[DFT-HSE06] trigonal Te (P3121), interstitial Mn: shortest Mn–Te bond length, q = +2 = 2.78 angstrom, shortest Mn–Te bond length, q = +1 = 2.66 angstrom